Simulation summary

With PBE0-D3(BJ)/SMD//B3LYP-D4, we obtain for Ge-O bond breaking by H2O2(aq), without O-O scission, in GeO2 modeled as a Ge(OH)3-OGeH3 cluster (3 added explicit waters, c(etchant) = 1 mol/L, along the associative path) (remark: this method missed its lab check; in ωB97M-V/SMD it lies below a neighboring minimum, so is no barrier from that side) a G(TS3, H transfer) − G(isolated reactants) at 25 °C of 48.6 kJ/mol.
Calculations on the reaction NiO(acac)* → Ni(acac)* + O* on Ni(111) (acac: acetylacetonate) with r2SCAN+rVV10//rev-vdW-DF2 (remark: this method puts whole depositions too far uphill) yield a ΔrE for separately adsorbed species of 0.21 eV.